Computed values

- cubic lithium strontium indium telluride (Li3SrInTe4) (P-43m, no. 215): PBE volume per atom 34.5 Å3/atom
- rock salt magnesium oxide, -2.4% strain along [111], no Poisson relaxation: LDA softest optical mode frequency at q = 0 (negative if unstable) 435.4 cm⁻¹, one-third of the trace of the high-frequency dielectric tensor 3.073, static refractive index n(0) averaged over directions 1.753, n_e − n_o -0.009 [lab value: unstrained MgO (Fm-3m): electronic permittivity = 3 (from n squared), refractive index = 1.74 (mean index)]
- CdSnSSe, sheet: LAK calculated minimum direct energy gap 1.039 eV
- BaSrNI (R3m): revTPSS E_f -1.16 eV per atom
- tetragonal PZT 50/50 (Pb2ZrTiO6) (P4/mmm, no. 123): HSE06 calculated energy gap 2.85 eV
- rhombohedral Bi2Sb2Se3Te3 (R3m, no. 160), -1% uniaxial deformation along [11-20]: PBE+D3(BJ) volume per atom 29.7 Å3/atom
- MgZr2O5 (Cmcm): PBEsol volume per atom 13.4 Å3/atom
- trigonal lanthanum lutetium scandium oxide (LaLuSc2O6) (P-3m1, no. 164), ε_biax = +1% in the (0001) plane, all other strains zero: PBE average electron effective mass 0.99 m_0